{"formula": "AgCo", "sg": "P-6m2, #187", "case": "uniaxial strain ε = -3.6% along [1-100]", "xc": "DFT (PBEsol)", "avg. transverse strain εT [%]": 1.365}
{"formula": "PtSSe", "sg": "P3m1", "case": "-2% uniaxial strain along [1-100]", "xc": "PBE+D3(BJ)", "avg. transverse strain εT [%]": 0.882}
{"formula": "tetragonal tin monoxide", "case": "uniaxial strain ε = +0.8% along [001]", "xc": "PBE+D3(BJ)", "avg. transverse strain εT [%]": -0.059}
{"formula": "CdS (cadmium sulfide)", "sg": "P6_3/mmc, #194", "case": "uniaxial strain ε = -1% along [11-20]", "xc": "DFT (PBEsol)", "avg. transverse strain εT [%]": 0.359}
{"formula": "Zn2CdSe3", "sg": "P3m1, #156", "case": "uniaxial strain ε = +1.5% along [11-20]", "xc": "r2SCAN meta-GGA", "avg. transverse strain εT [%]": -0.467}
{"formula": "PtSr4O6", "sg": "R-3c, #167", "case": "uniaxial strain ε = +2% along [1-100]", "xc": "DFT (PBEsol)", "avg. transverse strain εT [%]": -0.545}
{"formula": "AlGaSc2O6", "sg": "P-6m2, #187", "case": "uniaxial strain ε = -0.75% along [1-100]", "xc": "r2SCAN meta-GGA", "avg. transverse strain εT [%]": 0.246}
{"formula": "W5Si3 (pentatungsten trisilicide)", "sg": "I4/mcm, #140", "case": "uniaxial strain ε = +2% along [001]", "xc": "DFT (PBEsol)", "avg. transverse strain εT [%]": -0.513}
{"formula": "MoW2O9", "sg": "P-3m1, #164", "case": "uniaxial strain ε = -1.5% along [0001]", "xc": "r2SCAN meta-GGA", "avg. transverse strain εT [%]": 0.554}
{"formula": "InS (indium monosulfide)", "sg": "I4/mcm, #140", "case": "uniaxial strain ε = -0.75% along [110]", "xc": "DFT-LDA", "avg. transverse strain εT [%]": 0.221}
{"formula": "In2Sc2YN5", "sg": "R3m, #160", "case": "uniaxial strain ε = +1.5% along [1-100]", "xc": "DFT (PBE)", "avg. transverse strain εT [%]": -0.319}
{"formula": "GaIn2Sb3", "sg": "P3m1, #156", "case": "uniaxial strain ε = -2% along [0001]", "xc": "DFT (PBEsol)", "avg. transverse strain εT [%]": 0.518}
{"formula": "NaLi2H3", "sg": "P-3m1", "case": "-2% uniaxial strain along [11-20]", "xc": "DFT (PBEsol)", "avg. transverse strain εT [%]": 0.262}
{"formula": "21R-SiC", "sg": "R3m", "case": "+3% uniaxial strain along [0001]", "xc": "DFT (PBEsol)", "avg. transverse strain εT [%]": -0.244}
{"formula": "PtSeTe", "sg": "P3m1, #156", "case": "uniaxial strain ε = +2.4% along [11-20]", "xc": "DFT (PBEsol)", "avg. transverse strain εT [%]": -0.905}
{"formula": "ZnHf4Si", "sg": "I422, #97", "case": "uniaxial strain ε = +2% along [110]", "xc": "DFT (PBE)", "avg. transverse strain εT [%]": -0.567}
{"formula": "ordered Zr0.5Ti0.5O2", "sg": "I-4m2, #119", "case": "uniaxial strain ε = +2.4% along [110]", "xc": "DFT (PBEsol)", "avg. transverse strain εT [%]": -0.988}
{"formula": "GeSi2", "sg": "P3m1, #156", "case": "uniaxial strain ε = -2% along [0001]", "xc": "DFT (PBEsol)", "avg. transverse strain εT [%]": 0.370}
{"formula": "VTi3O8", "sg": "P-4m2, #115", "case": "uniaxial strain ε = +1.5% along [001]", "xc": "DFT (PBE)", "avg. transverse strain εT [%]": -0.430}
{"formula": "TaSr2ScO6", "sg": "Pmm2, #25", "case": "uniaxial strain ε = +0.5% along [100]", "xc": "DFT (PBE)", "avg. transverse strain εT [%]": -0.115}
{"formula": "AlCrTiC", "sg": "P3m1, #156", "case": "uniaxial strain ε = -3% along [0001]", "xc": "DFT (PBEsol)", "avg. transverse strain εT [%]": 0.777}
{"formula": "Co2ZrSi2", "sg": "I4/mmm", "case": "+1.5% uniaxial strain along [001]", "xc": "DFT (PBEsol)", "avg. transverse strain εT [%]": -0.401}
{"formula": "Ni2In-type SnMn2", "sg": "P6_3/mmc, #194", "case": "uniaxial strain ε = -1% along [1-100]", "xc": "DFT (PBE)", "avg. transverse strain εT [%]": 0.318}
{"formula": "AlIn5Pt3", "sg": "P3m1, #156", "case": "uniaxial strain ε = -1.5% along [0001]", "xc": "DFT (PBEsol)", "avg. transverse strain εT [%]": 0.574}
{"formula": "GaS", "sg": "R3m", "case": "+1.2% uniaxial strain along [0001]", "xc": "PBE+D3(BJ)", "avg. transverse strain εT [%]": -0.080}
{"formula": "TiNbSr2O6", "sg": "P4/mmm, #123", "case": "uniaxial strain ε = +2% along [001]", "xc": "DFT (PBE)", "avg. transverse strain εT [%]": -0.403}
{"formula": "WZ indium arsenide", "case": "uniaxial strain ε = +2% along [1-100]", "xc": "DFT (PBE)", "avg. transverse strain εT [%]": -0.526}
{"formula": "FeZnSe2", "sg": "P-4m2, #115", "case": "uniaxial strain ε = -2% along [001]", "xc": "rev-vdW-DF2", "avg. transverse strain εT [%]": 0.427}
{"formula": "AgCuZn2", "sg": "P4/mmm", "case": "+1.5% uniaxial strain along [110]", "xc": "DFT (PBE)", "avg. transverse strain εT [%]": -0.551}
{"formula": "Bi2O2Se (bismuth oxyselenide)", "sg": "I4/mmm, #139", "case": "uniaxial strain ε = -0.8% along [001]", "xc": "DFT (PBEsol)", "avg. transverse strain εT [%]": 0.162}
{"formula": "wurtzite zinc sulfide", "sg": "P6_3mc, #186", "case": "uniaxial strain ε = -1% along [11-20]", "xc": "DFT (PBEsol)", "avg. transverse strain εT [%]": 0.293}
{"formula": "WSiC2", "sg": "P63mc", "case": "-1.5% uniaxial strain along [11-20]", "xc": "DFT (PBE)", "avg. transverse strain εT [%]": 0.347}